Relaxed structures from a DFT study of Al substituting for Ni at the coincidence interface of Si-terminated NiSi2(111) with O-terminated α-quartz SiO2(0001)

They can include metastable forms and reference structures, such as a clean host or a free molecule. Learned potentials proposed many of the starting structures, and made any amorphous part.

A periodic cell (AlNi36O48Si94), relaxed in r2SCAN with the first 33 atoms held:
179
Lattice="9.52 3.2978 0 -7.616 6.5957 0 -0.1953 -0.3357 27.5296" pbc="T T T"
Si -4.753 6.442 22.61
Si -0.022 7.899 22.603
Si -1.244 3.285 22.786
Si 3.394 4.51 22.949
O 3.27 1.289 23.214
O 0.032 6.485 23.381
O -1.68 4.636 23.582
O -0.311 2.35 23.738
O 7.643 2.522 23.679
O -5.038 5.407 23.823
O 2.839 5.8 23.769
O 3.867 3.497 24.172
Si -0.934 5.776 24.534
Si 3.783 1.877 24.675
Si 0.15 2.378 25.323
Si 2.154 5.787 25.291
Si 0.15 8.963 25.319
Si -5.512 5.615 25.396
Si 5.957 5.669 25.535
Ni -1.815 7.686 25.906
Ni 2.075 1.288 26.141
Ni 4.016 4.518 26.146
Ni 0.282 4.607 26.116
Ni 2.062 7.893 26.2
Ni -1.741 1.216 26.251
Ni -3.65 4.499 26.314
Si 5.871 3.309 26.742
Si 0.188 0.184 26.756
Si 2.116 3.443 26.841
Si -1.652 3.479 26.819
Si -3.659 6.703 26.821
Si 3.953 6.721 26.774
Si 0.157 6.785 26.802
Si -1.535 8.122 0.721
Si 4.212 4.805 0.846
Si 0.439 4.872 0.847
Si -1.49 1.568 0.926
Si 2.314 1.577 0.859
Si 2.306 8.169 0.896
Si -3.35 4.887 0.962
Ni 6.125 3.713 1.633
Ni 4.236 7.023 1.631
Ni 0.416 0.474 1.702
Ni -1.446 3.763 1.718
Ni 2.321 3.758 1.728
Ni -3.399 7.073 1.707
Ni 0.385 7.074 1.67
Si 4.225 2.652 2.424
Si -5.302 5.943 2.401
Si 6.147 5.932 2.392
Si -1.484 5.971 2.434
Si 2.304 5.97 2.389
Si 0.414 9.256 2.41
Si 0.432 2.654 2.456
Si 0.418 0.454 4.01
Si 2.335 3.739 4.015
Si 6.13 3.738 3.954
Si -1.459 3.757 4.014
Si -3.379 7.036 3.994
Si 4.239 7.037 3.956
Si 0.425 7.058 3.973
Ni -5.287 5.922 4.743
Ni 6.145 5.939 4.723
Ni 2.331 5.965 4.72
Ni 0.429 2.644 4.803
Ni 4.244 2.628 4.755
Ni -1.463 5.955 4.776
Ni 0.414 9.252 4.75
Si 2.341 1.506 5.527
Si -1.502 1.552 5.547
Si -3.377 4.833 5.513
Si 4.233 4.848 5.464
Si 0.466 4.865 5.537
Si -1.468 8.143 5.547
Si 2.328 8.143 5.519
Si 0.441 2.626 7.118
Si 4.249 2.571 7.074
Si -1.41 5.959 7.104
Si 2.444 6.001 7.132
Si 6.069 5.979 7.138
Si 0.413 9.247 7.091
Si -5.265 5.811 7.163
Ni 4.244 4.723 7.698
Ni -1.497 1.537 7.847
Ni 2.341 1.489 7.815
Ni -3.266 4.871 7.784
Ni 0.513 4.858 7.824
Ni 2.263 8.177 7.792
Ni -1.458 8.136 7.876
Si -1.423 3.747 8.522
Si 0.435 0.415 8.617
Si 2.372 3.702 8.577
Si 6.119 3.738 8.626
Si -3.355 7.006 8.597
Si 0.464 7.061 8.643
Ni 4.253 7.033 8.797
Si 4.205 5.015 9.95
Si -1.436 1.45 10.175
Si 2.4 1.517 10.152
Si -3.542 4.717 10.163
Si 0.466 4.89 10.159
Si 2.57 8.091 10.188
Si -1.45 8.165 10.278
Ni -1.408 3.717 10.743
Ni 2.388 3.794 10.848
Ni 0.535 0.412 10.884
Ni 6.011 3.8 10.91
Ni -3.326 6.909 10.853
Ni 0.515 7.155 10.907
Ni 4.256 6.947 11.428
Si 0.525 2.627 11.572
Si -3.187 2.688 11.643
Si -1.361 5.944 11.623
Si 4.151 2.421 11.672
Si 2.218 5.938 11.699
Si 8.039 2.778 11.781
Si -5.178 6.006 11.903
Al 4.325 4.794 12.598
Si -1.273 3.067 13.045
Si 4.191 7.612 13.598
Si 7.981 4.139 13.794
Si -0.908 5.234 13.843
Si 3.721 2.902 13.941
O 0.584 5.083 14.529
O 2.815 7.863 14.451
O 2.236 2.942 14.643
O 5.176 6.762 14.629
O 6.649 4.427 14.748
O -0.328 0.33 14.766
O 4.664 1.919 14.825
O -1.805 6.086 14.879
Si 1.311 3.98 15.489
Si 2.047 8.854 15.484
Si 5.943 5.653 15.569
Si -2.622 7.203 15.701
O 0.709 8.137 16.04
O -3.984 6.481 16.16
O 0.198 3.082 16.259
O -2.442 3.171 16.384
O 2.239 4.799 16.534
O 4.882 4.914 16.528
O -6.497 5.919 16.71
O -1.743 7.707 16.954
Si -1.077 3.231 17.259
Si -5.028 6.14 17.336
Si 3.573 4.685 17.449
Si -0.233 8.125 17.357
O -0.906 4.658 17.982
O 7.362 2.965 18.086
O 3.604 3.218 18.123
O -4.564 4.775 18.081
O 2.518 0.785 18.348
O -1.132 2.063 18.361
O 0.332 6.997 18.358
O 3.577 5.829 18.576
Si 3.048 2.082 19.139
Si -0.327 5.708 19.07
Si 7.841 4.07 19.165
Si 4.241 7.155 19.216
O 3.066 8.039 19.842
O 1.763 2.634 19.944
O -1.612 6.167 19.92
O 0.875 5.093 19.959
O -0.462 0.226 20.058
O 4.266 1.635 20.098
O 6.579 4.437 20.116
O -4.193 3.421 20.329
Si 1.117 3.78 20.879
Si -2.474 7.12 20.885
Si 2.294 9.013 20.855
Si 5.869 5.445 21.171
O -0.361 3.447 21.436
O -3.486 6.1 21.656
O 1.268 8.061 21.662
O -6.131 6.494 21.754
O -1.432 7.96 21.802
O 4.612 4.765 21.931
O 2.135 3.98 22.104
O -2.614 2.579 22.32

A periodic cell (AlNi36O48Si94), relaxed in r2SCAN with the first 33 atoms held:
179
Lattice="9.52 3.2978 0 -7.616 6.5957 0 -0.1953 -0.3357 27.5296" pbc="T T T"
Si -4.753 6.442 22.61
Si -0.022 7.899 22.603
Si -1.244 3.285 22.786
Si 3.394 4.51 22.949
O 3.27 1.289 23.214
O 0.032 6.485 23.381
O -1.68 4.636 23.582
O -0.311 2.35 23.738
O 7.643 2.522 23.679
O -5.038 5.407 23.823
O 2.839 5.8 23.769
O 3.867 3.497 24.172
Si -0.934 5.776 24.534
Si 3.783 1.877 24.675
Si 0.15 2.378 25.323
Si 2.154 5.787 25.291
Si 0.15 8.963 25.319
Si -5.512 5.615 25.396
Si 5.957 5.669 25.535
Ni -1.815 7.686 25.906
Ni 2.075 1.288 26.141
Ni 4.016 4.518 26.146
Ni 0.282 4.607 26.116
Ni 2.062 7.893 26.2
Ni -1.741 1.216 26.251
Ni -3.65 4.499 26.314
Si 5.871 3.309 26.742
Si 0.188 0.184 26.756
Si 2.116 3.443 26.841
Si -1.652 3.479 26.819
Si -3.659 6.703 26.821
Si 3.953 6.721 26.774
Si 0.157 6.785 26.802
Si -1.553 8.136 0.721
Si 4.189 4.823 0.842
Si 0.415 4.891 0.845
Si -1.522 1.588 0.924
Si 2.29 1.596 0.857
Si 2.28 8.187 0.892
Si -3.38 4.905 0.963
Ni 6.094 3.735 1.638
Ni 4.204 7.041 1.629
Ni 0.383 0.496 1.691
Ni -1.475 3.782 1.719
Ni 2.295 3.782 1.721
Ni -3.428 7.097 1.702
Ni 0.363 7.093 1.672
Si 4.193 2.677 2.427
Si -5.334 5.967 2.392
Si -1.515 5.995 2.425
Si 2.276 5.989 2.396
Si 6.113 5.957 2.392
Si 0.382 9.278 2.409
Si 0.407 2.677 2.45
Si 0.369 0.487 3.999
Si -1.503 3.789 4.013
Si 2.294 3.779 4.007
Si 6.08 3.78 3.955
Si -3.428 7.078 3.988
Si 0.379 7.093 3.973
Si 4.185 7.071 3.954
Ni -5.34 5.962 4.723
Ni 2.281 5.997 4.739
Ni 6.088 5.988 4.728
Ni 0.398 2.676 4.795
Ni 4.193 2.672 4.761
Ni -1.515 5.992 4.758
Ni 0.36 9.29 4.751
Si 2.301 1.535 5.543
Si -1.55 1.604 5.518
Si -3.433 4.89 5.515
Si 0.402 4.901 5.525
Si 4.184 4.885 5.476
Si -1.529 8.178 5.544
Si 2.277 8.185 5.506
Si 4.184 2.626 7.081
Si 0.387 2.671 7.104
Si 7.95 2.714 7.079
Si -5.347 5.86 7.14
Si -1.492 6.007 7.083
Si 2.367 6.044 7.144
Si 5.984 6.046 7.137
Ni 4.173 4.776 7.729
Ni 2.301 1.509 7.842
Ni -1.567 1.624 7.806
Ni 0.415 4.892 7.811
Ni -3.356 4.951 7.79
Ni 2.181 8.233 7.774
Ni -1.536 8.173 7.876
Si -1.518 3.811 8.546
Si 2.289 3.756 8.536
Si 0.338 0.484 8.556
Si 6.069 3.801 8.568
Si 0.39 7.098 8.612
Si -3.409 7.051 8.757
Ni 4.157 7.069 8.794
Si 4.15 5.115 10.035
Si -1.534 1.57 10.136
Si -3.629 4.674 10.094
Si 0.363 4.943 10.131
Si 2.459 8.143 10.142
Si 2.3 1.604 10.166
Si -1.489 8.268 10.24
Ni 0.403 0.507 10.811
Ni -1.546 3.802 10.795
Ni 2.257 3.864 10.784
Ni 5.995 3.888 10.823
Ni 0.449 7.206 10.885
Al -3.405 6.868 11.478
Ni 4.191 7.124 11.454
Si 0.402 2.715 11.553
Si 4.116 2.708 11.551
Si 7.97 2.835 11.707
Si 2.17 5.978 11.678
Si -1.193 5.941 11.821
Si 6.162 5.972 11.77
Si -5.619 6.005 11.956
Ni 4.029 4.832 12.477
Si -1.362 3.046 13.097
Si 4.03 6.695 13.719
Si 8.046 4.043 13.783
Si 3.776 3.054 13.88
Si -0.872 5.177 13.985
O 2.86 7.546 14.506
O -0.193 0.104 14.583
O 2.325 2.955 14.645
O 4.72 1.96 14.659
O 0.59 5.016 14.695
O 5.26 6.582 14.811
O 6.799 4.243 14.852
O -1.778 6.114 14.938
Si 2.136 8.676 15.427
Si 1.405 3.922 15.574
Si 6.08 5.461 15.672
Si -2.591 7.309 15.656
O 0.769 8.083 16.052
O -3.951 6.625 16.171
O -2.302 3.021 16.437
O 0.356 2.981 16.386
O 5.036 4.706 16.641
O 2.373 4.774 16.551
O -6.408 5.833 16.62
O -1.721 7.872 16.89
Si -0.962 3.19 17.326
Si -4.99 6.161 17.307
Si -0.2 8.181 17.343
Si 3.674 4.632 17.507
O -0.843 4.683 17.925
O 7.462 3.042 18.035
O -4.49 4.827 18.094
O 3.603 3.196 18.223
O 2.437 0.785 18.337
O 0.275 7.056 18.396
O -1.04 2.12 18.519
O 3.681 5.848 18.551
Si -0.317 5.712 19.061
Si 3.011 2.032 19.176
Si 7.876 4.084 19.201
Si 4.307 7.182 19.209
O 3.094 8.021 19.836
O 0.899 5.08 19.926
O -1.613 6.094 19.936
O 1.742 2.591 19.996
O -0.471 0.183 20.105
O 4.238 1.543 20.1
O 6.576 4.419 20.116
O -4.145 3.437 20.335
Si 1.114 3.783 20.881
Si -2.465 7.066 20.892
Si 2.311 8.973 20.865
Si 5.878 5.44 21.171
O -0.367 3.479 21.44
O -3.467 6.067 21.696
O -6.117 6.48 21.745
O 1.294 8.025 21.685
O -1.417 7.944 21.773
O 4.609 4.774 21.926
O 2.133 3.991 22.104
O -2.603 2.556 22.325

A periodic cell (AlNi36O48Si94), relaxed in r2SCAN with the first 33 atoms held:
179
Lattice="9.52 3.2978 0 -7.616 6.5957 0 -0.1953 -0.3357 27.5296" pbc="T T T"
Si -4.753 6.442 22.61
Si -0.022 7.899 22.603
Si -1.244 3.285 22.786
Si 3.394 4.51 22.949
O 3.27 1.289 23.214
O 0.032 6.485 23.381
O -1.68 4.636 23.582
O -0.311 2.35 23.738
O 7.643 2.522 23.679
O -5.038 5.407 23.823
O 2.839 5.8 23.769
O 3.867 3.497 24.172
Si -0.934 5.776 24.534
Si 3.783 1.877 24.675
Si 0.15 2.378 25.323
Si 2.154 5.787 25.291
Si 0.15 8.963 25.319
Si -5.512 5.615 25.396
Si 5.957 5.669 25.535
Ni -1.815 7.686 25.906
Ni 2.075 1.288 26.141
Ni 4.016 4.518 26.146
Ni 0.282 4.607 26.116
Ni 2.062 7.893 26.2
Ni -1.741 1.216 26.251
Ni -3.65 4.499 26.314
Si 5.871 3.309 26.742
Si 0.188 0.184 26.756
Si 2.116 3.443 26.841
Si -1.652 3.479 26.819
Si -3.659 6.703 26.821
Si 3.953 6.721 26.774
Si 0.157 6.785 26.802
Si -1.551 8.124 0.722
Si 4.192 4.809 0.842
Si 0.419 4.875 0.845
Si -1.516 1.569 0.924
Si 2.295 1.581 0.857
Si 2.287 8.174 0.896
Si -3.375 4.89 0.963
Ni 6.096 3.718 1.633
Ni 4.211 7.025 1.632
Ni 0.392 0.481 1.7
Ni -1.472 3.763 1.712
Ni 2.3 3.763 1.721
Ni -3.424 7.079 1.707
Ni 0.367 7.077 1.665
Si 4.197 2.658 2.43
Si -5.328 5.946 2.399
Si 6.119 5.937 2.393
Si -1.508 5.974 2.422
Si 2.279 5.97 2.393
Si 0.385 9.26 2.4
Si 0.409 2.663 2.452
Si 0.383 0.468 4.008
Si 2.302 3.749 4.007
Si -1.501 3.763 4.007
Si 6.088 3.752 3.951
Si -3.42 7.048 3.995
Si 4.195 7.041 3.958
Si 0.388 7.065 3.966
Ni -5.332 5.926 4.739
Ni 2.286 5.963 4.727
Ni 6.097 5.952 4.731
Ni 0.373 9.265 4.731
Ni 4.203 2.641 4.77
Ni 0.395 2.664 4.798
Ni -1.503 5.961 4.75
Si 2.295 1.512 5.523
Si -1.541 1.566 5.521
Si -3.414 4.85 5.511
Si 4.188 4.857 5.482
Si -1.506 8.145 5.535
Si 2.275 8.145 5.508
Si 0.414 4.884 5.551
Si 0.395 2.65 7.109
Si 4.196 2.584 7.085
Si -1.469 5.969 7.077
Si 2.389 5.995 7.131
Si 6.005 5.995 7.143
Si 0.359 9.266 7.062
Si -5.321 5.812 7.157
Ni 4.19 4.729 7.737
Ni 2.285 1.484 7.809
Ni -1.541 1.573 7.809
Ni -3.317 4.894 7.784
Ni 2.196 8.178 7.771
Ni 0.437 4.89 7.856
Ni -1.493 8.134 7.862
Si 2.309 3.708 8.55
Si -1.495 3.757 8.542
Si 0.356 0.433 8.578
Si 6.079 3.753 8.583
Si -3.411 7.024 8.597
Si 0.424 7.082 8.746
Ni 4.212 7.021 8.781
Si -1.537 1.467 10.128
Si 2.301 1.509 10.145
Si -3.585 4.692 10.132
Si 4.141 5.016 10.051
Si 2.572 8.079 10.065
Si 0.357 4.841 10.183
Si -1.583 8.164 10.214
Ni 0.407 0.4 10.847
Ni -1.537 3.668 10.786
Ni 2.268 3.747 10.802
Ni 5.992 3.775 10.849
Ni -3.429 6.939 10.867
Ni 4.22 7.037 11.411
Al 0.525 7.256 11.432
Si 4.097 2.527 11.621
Si 0.417 2.594 11.582
Si -1.542 5.861 11.599
Si -5.322 5.978 11.721
Si 6.188 5.896 11.757
Si 7.911 3.016 11.938
Si 2.273 5.712 11.923
Ni 4.181 4.759 12.505
Si -1.351 3.09 13.106
Si 4.066 6.751 13.663
Si 3.748 3.054 13.895
Si 8.108 4.181 13.947
Si -0.917 5.268 13.858
O 2.891 7.617 14.441
O 2.272 3.032 14.62
O 0.547 5.103 14.592
O -0.122 0.201 14.685
O 4.671 2.048 14.787
O -1.783 6.238 14.802
O 5.278 6.644 14.773
O 6.853 4.332 14.995
Si 2.191 8.707 15.429
Si 1.338 4.011 15.516
Si 6.049 5.557 15.715
Si -2.574 7.344 15.67
O 0.82 8.104 16.043
O -3.881 6.583 16.21
O 0.262 3.075 16.302
O -2.389 3.154 16.517
O 2.291 4.84 16.535
O 4.957 4.801 16.622
O -6.344 5.791 16.636
O -1.657 7.844 16.896
Si -0.995 3.262 17.327
Si -4.941 6.149 17.335
Si -0.145 8.197 17.339
Si 3.599 4.685 17.488
O 7.489 3.064 18.023
O -0.818 4.733 17.953
O -4.46 4.823 18.141
O 3.555 3.231 18.177
O 2.462 0.794 18.336
O 0.337 7.09 18.409
O -1.025 2.146 18.483
O 3.622 5.876 18.563
Si -0.29 5.764 19.082
Si 3.009 2.066 19.159
Si 7.889 4.118 19.184
Si 4.285 7.191 19.229
O 3.084 8.062 19.831
O -1.599 6.164 19.927
O 1.735 2.618 19.977
O 0.903 5.117 19.964
O -0.47 0.227 20.11
O 4.244 1.604 20.091
O 6.581 4.453 20.09
O -4.187 3.435 20.366
Si 1.112 3.796 20.886
Si -2.473 7.113 20.887
Si 2.3 9.003 20.867
Si 5.874 5.438 21.174
O -0.37 3.482 21.438
O -3.48 6.094 21.666
O 1.279 8.04 21.669
O -6.129 6.491 21.762
O -1.431 7.965 21.795
O 4.615 4.752 21.929
O 2.132 3.984 22.11
O -2.603 2.555 22.324

A periodic cell (AlNi36O48Si94), relaxed in r2SCAN with the first 33 atoms held:
179
Lattice="9.52 3.2978 0 -7.616 6.5957 0 -0.1953 -0.3357 27.5296" pbc="T T T"
Si -4.753 6.442 22.61
Si -0.022 7.899 22.603
Si -1.244 3.285 22.786
Si 3.394 4.51 22.949
O 3.27 1.289 23.214
O 0.032 6.485 23.381
O -1.68 4.636 23.582
O -0.311 2.35 23.738
O 7.643 2.522 23.679
O -5.038 5.407 23.823
O 2.839 5.8 23.769
O 3.867 3.497 24.172
Si -0.934 5.776 24.534
Si 3.783 1.877 24.675
Si 0.15 2.378 25.323
Si 2.154 5.787 25.291
Si 0.15 8.963 25.319
Si -5.512 5.615 25.396
Si 5.957 5.669 25.535
Ni -1.815 7.686 25.906
Ni 2.075 1.288 26.141
Ni 4.016 4.518 26.146
Ni 0.282 4.607 26.116
Ni 2.062 7.893 26.2
Ni -1.741 1.216 26.251
Ni -3.65 4.499 26.314
Si 5.871 3.309 26.742
Si 0.188 0.184 26.756
Si 2.116 3.443 26.841
Si -1.652 3.479 26.819
Si -3.659 6.703 26.821
Si 3.953 6.721 26.774
Si 0.157 6.785 26.802
Si -1.543 8.128 0.722
Si 4.2 4.813 0.843
Si 0.427 4.879 0.847
Si -1.509 1.574 0.926
Si 2.303 1.589 0.859
Si 2.293 8.176 0.895
Si -3.366 4.894 0.963
Ni 6.106 3.72 1.641
Ni 4.22 7.029 1.632
Ni 0.4 0.486 1.694
Ni -1.463 3.769 1.717
Ni 2.31 3.772 1.731
Ni -3.413 7.084 1.703
Ni 0.376 7.08 1.672
Si 4.206 2.661 2.435
Si 6.128 5.942 2.396
Si -5.318 5.953 2.397
Si -1.499 5.981 2.428
Si 2.291 5.98 2.404
Si 0.399 9.266 2.407
Si 0.419 2.666 2.453
Si 0.397 0.473 4.002
Si -1.484 3.769 4.012
Si 2.314 3.766 4.019
Si 6.098 3.754 3.96
Si -3.405 7.054 3.991
Si 0.401 7.075 3.974
Si 4.212 7.05 3.958
Ni -5.312 5.938 4.731
Ni 6.114 5.959 4.735
Ni 0.391 9.274 4.741
Ni 4.207 2.641 4.779
Ni 0.413 2.665 4.796
Ni -1.491 5.97 4.763
Ni 2.304 5.99 4.751
Si 2.301 1.511 5.548
Si -1.522 1.577 5.533
Si -3.403 4.858 5.515
Si 0.43 4.884 5.538
Si 4.206 4.865 5.477
Si -1.491 8.16 5.535
Si 2.303 8.176 5.529
Si 4.205 2.587 7.092
Si 0.408 2.658 7.11
Si -5.294 5.831 7.146
Si -1.447 5.982 7.089
Si 6.019 6.009 7.148
Si 0.38 9.284 7.072
Si 2.417 6.027 7.158
Ni 4.206 4.731 7.727
Ni 2.28 1.484 7.846
Ni -1.526 1.585 7.825
Ni -3.301 4.913 7.793
Ni 0.458 4.89 7.83
Ni 2.233 8.226 7.806
Ni -1.483 8.153 7.86
Si 2.323 3.73 8.544
Si -1.473 3.778 8.543
Si 6.098 3.764 8.58
Si -3.381 7.041 8.604
Si 0.427 7.086 8.641
Si 0.368 0.45 8.694
Ni 4.239 7.013 8.769
Si 4.184 5.051 10.034
Si -3.506 4.731 10.149
Si 2.566 7.964 10.109
Si -1.517 1.489 10.158
Si 2.42 1.563 10.154
Si 0.412 4.918 10.157
Si -1.48 8.187 10.232
Ni -1.467 3.704 10.787
Ni 2.327 3.811 10.787
Ni 6.012 3.819 10.844
Ni -3.318 6.973 10.877
Ni 0.489 7.16 10.926
Al 0.501 0.333 11.33
Ni 4.291 7.07 11.404
Si 4.166 2.574 11.626
Si -1.383 5.946 11.63
Si 0.485 2.8 11.656
Si 2.219 5.915 11.712
Si 6.21 5.926 11.742
Si 7.773 2.724 11.877
Si -4.981 5.915 11.998
Ni 4.081 4.815 12.469
Si -1.382 3.047 13.117
Si 4.061 6.709 13.677
Si 3.736 3.084 13.88
Si 8.014 4.062 13.856
Si -0.958 5.255 13.869
O 2.872 7.57 14.432
O -0.189 0.124 14.593
O 2.252 3.03 14.586
O 0.52 5.089 14.574
O 4.653 2.075 14.783
O -1.801 6.251 14.813
O 5.272 6.62 14.788
O 6.802 4.284 14.946
Si 2.165 8.676 15.397
Si 1.323 4.005 15.494
Si 6.037 5.511 15.707
Si -2.592 7.368 15.666
O 0.811 8.078 16.048
O -3.899 6.609 16.206
O 0.265 3.061 16.293
O -2.381 3.084 16.505
O 2.286 4.829 16.509
O 4.951 4.764 16.628
O -6.365 5.823 16.579
O -1.675 7.867 16.893
Si -0.993 3.235 17.317
Si -4.97 6.153 17.309
Si -0.157 8.188 17.341
Si 3.581 4.668 17.48
O -0.844 4.714 17.936
O 7.499 3.053 18.028
O -4.5 4.813 18.102
O 3.521 3.219 18.179
O 2.431 0.778 18.334
O 0.312 7.07 18.405
O -1.006 2.133 18.488
O 3.602 5.867 18.546
Si -0.302 5.735 19.07
Si 2.997 2.042 19.158
Si 7.889 4.113 19.187
Si 4.263 7.185 19.206
O 3.066 8.059 19.815
O 0.904 5.081 19.93
O -1.596 6.128 19.939
O 1.738 2.582 20.006
O -0.484 0.224 20.132
O 4.25 1.574 20.064
O 6.573 4.461 20.078
O -4.205 3.435 20.346
Si 1.114 3.782 20.883
Si -2.468 7.096 20.881
Si 2.297 8.996 20.867
Si 5.867 5.447 21.163
O -0.367 3.482 21.441
O -3.477 6.091 21.673
O 1.286 8.03 21.677
O -6.124 6.481 21.756
O -1.426 7.959 21.783
O 4.616 4.757 21.929
O 2.132 3.992 22.106
O -2.606 2.568 22.31

A periodic cell (Ni37O48Si94), relaxed in r2SCAN with the first 33 atoms held:
179
Lattice="9.52 3.2978 0 -7.616 6.5957 0 -0.1953 -0.3357 27.5296" pbc="T T T"
Si -4.753 6.442 22.61
Si -0.022 7.899 22.603
Si -1.244 3.285 22.786
Si 3.394 4.51 22.949
O 3.27 1.289 23.214
O 0.032 6.485 23.381
O -1.68 4.636 23.582
O -0.311 2.35 23.738
O 7.643 2.522 23.679
O -5.038 5.407 23.823
O 2.839 5.8 23.769
O 3.867 3.497 24.172
Si -0.934 5.776 24.534
Si 3.783 1.877 24.675
Si 0.15 2.378 25.323
Si 2.154 5.787 25.291
Si 0.15 8.963 25.319
Si -5.512 5.615 25.396
Si 5.957 5.669 25.535
Ni -1.815 7.686 25.906
Ni 2.075 1.288 26.141
Ni 4.016 4.518 26.146
Ni 0.282 4.607 26.116
Ni 2.062 7.893 26.2
Ni -1.741 1.216 26.251
Ni -3.65 4.499 26.314
Si 5.871 3.309 26.742
Si 0.188 0.184 26.756
Si 2.116 3.443 26.841
Si -1.652 3.479 26.819
Si -3.659 6.703 26.821
Si 3.953 6.721 26.774
Si 0.157 6.785 26.802
Si -1.546 8.129 0.723
Si 4.199 4.813 0.845
Si 0.425 4.88 0.848
Si -1.51 1.578 0.926
Si 2.3 1.587 0.86
Si 2.291 8.177 0.896
Si -3.37 4.899 0.964
Ni 6.106 3.724 1.636
Ni 4.216 7.032 1.634
Ni 0.398 0.485 1.698
Ni -1.466 3.773 1.718
Ni 2.308 3.77 1.728
Ni -3.417 7.088 1.711
Ni 0.372 7.082 1.673
Si 0.416 2.667 2.449
Si 4.207 2.667 2.434
Si 6.125 5.944 2.395
Si -5.321 5.954 2.4
Si -1.503 5.982 2.432
Si 2.287 5.979 2.397
Si 0.395 9.266 2.408
Si 0.392 0.47 4.008
Si -1.49 3.775 4.015
Si 2.312 3.759 4.016
Si 6.102 3.761 3.956
Si -3.409 7.061 4.001
Si 0.397 7.074 3.977
Si 4.205 7.053 3.963
Ni -5.317 5.939 4.741
Ni 2.298 5.977 4.738
Ni 6.11 5.964 4.731
Ni 0.385 9.271 4.745
Ni 0.407 2.664 4.789
Ni 4.219 2.657 4.774
Ni -1.496 5.974 4.769
Si 2.312 1.525 5.527
Si -1.529 1.579 5.529
Si -3.408 4.858 5.525
Si 0.425 4.882 5.539
Si 4.203 4.873 5.487
Si 2.296 8.163 5.517
Si -1.497 8.161 5.551
Si 4.212 2.607 7.094
Si 0.405 2.652 7.104
Si -1.457 5.984 7.1
Si 6.021 6.015 7.148
Si 0.37 9.275 7.081
Si -5.31 5.83 7.17
Si 2.395 6.017 7.151
Ni 4.203 4.759 7.74
Ni 2.304 1.506 7.807
Ni -1.533 1.58 7.814
Ni -3.311 4.91 7.802
Ni 0.445 4.873 7.828
Ni 2.215 8.198 7.785
Ni -1.491 8.155 7.883
Si 0.379 0.451 8.578
Si 2.322 3.728 8.556
Si -1.484 3.767 8.553
Si 6.091 3.768 8.593
Si -3.393 7.044 8.626
Si 0.422 7.069 8.648
Ni 4.202 7.055 8.839
Si -1.503 1.492 10.15
Si 2.348 1.539 10.148
Si 4.177 5.045 10.052
Si -3.521 4.739 10.172
Si 0.386 4.893 10.176
Si 2.478 8.083 10.164
Si -1.479 8.184 10.284
Ni 0.453 0.436 10.829
Ni -1.498 3.711 10.785
Ni 2.294 3.788 10.798
Ni 6.018 3.817 10.846
Ni -3.375 6.981 10.896
Ni 0.471 7.129 10.92
Ni 4.257 7.08 11.439
Si 0.44 2.635 11.566
Si 4.142 2.578 11.574
Si -1.423 5.942 11.639
Si 7.991 2.775 11.731
Si 2.212 5.925 11.696
Si 6.204 5.926 11.747
Si -5.306 6.006 11.695
Ni 4.063 4.787 12.465
Si -1.349 3.021 13.091
Si 4.054 6.681 13.682
Si 8.067 4.026 13.792
Si 3.735 3.076 13.877
Si -0.954 5.222 13.86
O 2.887 7.545 14.46
O -0.164 0.102 14.585
O 2.263 3.001 14.599
O 0.534 5.067 14.556
O 4.659 2.002 14.693
O -1.816 6.164 14.844
O 5.284 6.573 14.771
O 6.822 4.231 14.864
Si 2.163 8.658 15.402
Si 1.328 3.989 15.489
Si -2.607 7.327 15.634
Si 6.056 5.439 15.656
O 0.794 8.066 16.028
O -3.937 6.614 16.181
O 0.27 3.051 16.294
O -2.374 3.003 16.481
O 2.294 4.816 16.5
O 4.959 4.68 16.563
O -6.388 5.797 16.607
O -1.7 7.863 16.854
Si -1.001 3.198 17.307
Si -4.982 6.149 17.308
Si -0.182 8.169 17.315
Si 3.605 4.64 17.448
O -0.884 4.679 17.933
O 7.474 3.028 18.016
O -4.481 4.824 18.105
O 3.525 3.207 18.174
O 2.423 0.775 18.333
O 0.281 7.039 18.369
O -1.006 2.101 18.483
O 3.663 5.853 18.497
Si -0.322 5.709 19.051
Si 2.998 2.034 19.156
Si 7.896 4.075 19.177
Si 4.299 7.164 19.192
O 3.092 7.998 19.838
O 0.896 5.065 19.905
O -1.6 6.114 19.939
O 1.744 2.576 20.01
O -0.455 0.173 20.085
O 4.251 1.563 20.061
O 6.601 4.415 20.104
O -4.159 3.403 20.317
Si 1.114 3.78 20.876
Si -2.466 7.088 20.879
Si 2.315 8.963 20.858
Si 5.885 5.422 21.163
O -0.366 3.482 21.442
O -3.473 6.087 21.678
O -6.118 6.47 21.745
O 1.289 8.025 21.681
O -1.423 7.955 21.779
O 4.619 4.756 21.93
O 2.132 4.003 22.098
O -2.602 2.558 22.317
